Computed values

Crystal & Symmetry & System & Method & Result \\
\hline
Pt3TeSSe4 & - & ultrathin sheet, uniaxial ε = -0.8% along the shortest lattice translation & GFN1-xTB (tight binding) & total energy per atom referenced to zero strain 0.318 meV/atom; uniaxial stress (tension positive) -0.313 N/m \\
SbP2 & P21/m, No. 11 & - & PBE+D3(BJ) & formation energy per atom 0.1 eV/atom \\
SrBaDySbO6 & F-43m & - & PBE & electronic density of states near the Fermi level (within about 0.2 eV) 0.665 states/eV per atom; spin polarisation in the vicinity of the Fermi level -100 %; largest on-site spin moment 4.813 μB \\
Cu3SSe2 & P4/nmm, No. 129 & - & LDA & volume per atom 17 Å3/atom \\